Formula  Symmetry  Functional  Remark  Energy relative to the composition-weighted average of AgCNS and AgCNTe in their Pnnm forms [meV atom⁻¹]
Ag4C4N4TeS3  Pm  HSE06  doubtful: it includes the strain energy of another functional's geometry  8.303